First-principles data

formula  space group  system  method  remark  result
Zr4GaGeC2  P-6m2  neutral Ge vacancy, 32-atom cell  r2SCAN  -  mean radial displacement of the defect's first coordination shell (positive outward) -0.022 angstrom; greatest distance moved by any host atom 0.129 angstrom
Au5Ag6Cu  Immm  (001) surface, 12.0 Å film  HSE06  doubtful: it includes the strain energy of another functional's geometry  γ_surf 0.9 J m-2
Ac4Cu3AgO4SeS3  Cm  -  r2SCAN  -  ΔHf -2.2 eV/atom
orthorhombic CaGe2O5  -  Te-for-Ge substitution (TeGe) (6-fold site), site fraction 1/8  LDA  doubtful: it includes the strain energy of another functional's geometry  substitution energy E_sub 4.0 eV